First-principles data

Task: estimate the r²SCAN0 result for cubic CaLu₂O₄ (Fd3̄m, No. 227).
Answer: calculated lowest direct bandgap 6.59 eV, mass density 7.23 g cm⁻³ and E_compound − E_competing phases 38 meV/atom
As measured, CaLu2O4 (CaFe2O4 type, Pnma) has a density of 8.09 g/cm³ (single crystal, X-ray diffraction).